Simulation summary

formula	theory	remark	log10 of the per-collision reaction probability at 100 °C in the high-pressure limit	log10 of the per-collision reaction probability at 200 °C in the high-pressure limit	log10 of the per-collision reaction probability at 300 °C in the high-pressure limit	log10 of the per-collision reaction probability at 400 °C in the high-pressure limit
gas-phase ligand exchange Pt(MeCp)(CH3)3 + SiH2Cl2 → PtH(MeCp)(CH3)2 + SiHCl2CH3	transition-state theory with Eckart tunneling on ωB97M-V//ωB97X-D3(BJ)	not checked against measurements; part of the path wasn't followed, so the barrier may be higher	-28.0	-23.6	-20.6	-18.5